Simulation summary

We ran MACE-MPA-0 (machine-learned potential) on MgInAlO<sub>4</sub> (Imma, No. 74) and found that its incompressibility is 157 GPa.

We ran PBEsol on Ba<sub>2</sub>MgF<sub>6</sub> (I4/mmm, No. 139) and found that its incompressibility is 65 GPa.

When W3Ag (Immm) is calculated with PET-OMat-S (machine-learned potential), the incompressibility is 231 GPa.

When CsK<sub>2</sub>Na<sub>2</sub>H<sub>5</sub> (C2/m, No. 12) is calculated with PET-MAD-S 1.6 (machine-learned potential), the incompressibility is 12 GPa.

When TaMoW3 (I4mm) is calculated with PBEsol, the incompressibility is 291 GPa.

When InGaB<sub>2</sub>P<sub>4</sub> (Amm2, No. 38) is calculated with PBEsol, the incompressibility is 107 GPa.

When Hf<sub>3</sub>Te<sub>2</sub>Se (R32, No. 155) is calculated with PBEsol, the incompressibility is 118 GPa.

When HfTaCSb (P6<sub>3</sub>mc, No. 186) is calculated with PET-OMat-S (machine-learned potential), the incompressibility is 162 GPa.

When TiCuAl<sub>2</sub> (I-4m2, No. 119) is calculated with PBEsol, the incompressibility is 120 GPa.

We ran HSE06 on La<sub>3</sub>AlS (Pm-3m, No. 221) and found that its incompressibility is 56 GPa.

We ran PBEsol on copper aluminium ditelluride (CuAlTe<sub>2</sub>) (R-3m, No. 166) and found that its incompressibility is 74 GPa.

We ran PBEsol on Ge<sub>5</sub>Si<sub>7</sub> (P3m1, No. 156) and found that its incompressibility is 83 GPa.

We ran SG4 on MgRuGa (Pmmm, No. 47) and found that its incompressibility is 109 GPa.

We ran PET-OMat-S (machine-learned potential) on CaHfPt<sub>2</sub> (P4/mmm, No. 123) and found that its incompressibility is 100 GPa.

When Cu<sub>2</sub>InAlSSe<sub>3</sub> (P1, No. 1) is calculated with PBEsol, the incompressibility is 71 GPa.

We ran PBEsol on Y3Au2Ga (P4/mmm) and found that its incompressibility is 87 GPa.